Simulation summary

According to MS-B86bl, Pb2TeBrCl (space group C2/m) (remark: doubtful: it includes the strain energy of another functional's geometry) has an energy of mixing from Pb2TeBr2 and Pb2TeCl2 in the R-3m structure of -0.741 meV/atom.